Task: estimate the r2SCAN+rVV10 result for an orthorhombic MgSrBaP2(1 3 0) slab (space group Cmc2_1).
Answer: surface energy 0.73 J/m²

Task: estimate the r²SCAN result for a tetragonal CuKO(0 0 1) slab (space group I4/mmm).
Answer: surface energy 0.34 J/m²